Calculated properties

Crystal & Symmetry & Functional & Remark & ΔH$_{f}$ [eV per atom] & experiment \\
\hline
magnesium metagermanate & R32 & r2SCAN+D3(BJ)-ATM & - & -2.32 & MgGeO3 (phase not stated): formation enthalpy -1208.3 kJ/mol, or -2.5046 eV/atom (298 K) \\
B$_{5}$N$_{3}$As$_{2}$ & Amm2 & PET-OMAD-S (machine-learned potential) & - & -0.35 & - \\
AlB$_{6}$N$_{4}$P$_{3}$ & R3m & SCAN+rVV10 & doubtful: it includes the strain energy of another functional's geometry & -0.59 & - \\
Sr2CuZn & R3m & rVV10 & - & -0.19 & - \\